Computed values

1. Mn at the coherent interface of Ir(111) with Ru(0001), most stable site, one solute atom per 0.77 nm², matched at 1:1 surface cells, rotated by 0°, Ru strained by 0.5% and 0.5%: r²SCAN (remark: an idealized interface, with no sites tried inside the Ru) nearest Ir neighbour distance from the Mn solute 2.70 Å, Bader charge of solute Mn 1.00 e, Hirshfeld-projected local moment on the Mn impurity atom 3.44 μ_B, V_Vor(Mn solute) 14.2 Å^3